{"formula": "tetragonal PbTiO3", "sg": "P4mm", "case": "temperature: 300, bands: hse06, carriers: holes, doping: 19", "xc": "r2SCAN's bands fitted to HSE06's (with spin-orbit coupling)", "Eg used (HSE06+SOC) [eV]": 3.19}